We ran r2SCAN on HSE06 geometries on a pair made of a F substitutional on O and a Sn substitutional on Si (F_{O}–Sn_{Si}) in quartz (SiO₂) (P3₂21) (charge 0, spin 1/2, about C1 symmetry, nucleus: O with 2 Si at 1.62 to 1.63 Å, 3.15 Å from the atom with the most spin) and found that its quadrupole coupling eQVzz/h of ¹⁷O is -5.11 MHz and its net spin on the atom (in its Voronoi cell) is 0.039 electrons.